Simulation summary

transition-state theory on HSE06-D3(BJ)//r²SCAN+rVV10 run on a-InGaZnO₄ with an OH site density of 6.9 sites/nm², reaction O-H* + Ru(tmm)(CO)3 → O-Ru(CO)3(tmm·H)* (Ru(tmm)(CO)3 = tricarbonyl(trimethylenemethane)ruthenium), surface cell area 1.16 nm², p = 10 Pa (remark: r2SCAN+rVV10 missed its lab check on sticking probabilities; a lower path may exist; one patch of a glass that a learned potential made; the product can fall back, so it assumes a further step that takes 1 s; the saddle may be that of another motion; the slab has a lower form) finished: log₁₀ of the net reaction rate per surface site (s⁻¹) at 150 °C, side reactions ignored = -6.6, log₁₀ of the net reaction rate per surface site (s⁻¹) at 250 °C, side reactions ignored = -8.0, log₁₀ of the net reaction rate per surface site (s⁻¹) at 350 °C, side reactions ignored = -8.9, log₁₀ of the net reaction rate per surface site (s⁻¹) at 450 °C, side reactions ignored = -9.5